Compound & Method & Remark & Hole barrier [eV] \\
\hline
a-Ga$_{0.9}$Sr$_{0.1}$O$_{1.45}$/4H-SiC interface & r2SCAN with hybrid band edges & a learned potential made the glass & 2.651 \\
a-Hf$_{0.8}$Si$_{0.2}$O$_{1.45}$N$_{0.36}$/4H-SiC interface & r2SCAN with hybrid band edges & a learned potential made the glass & 1.418 \\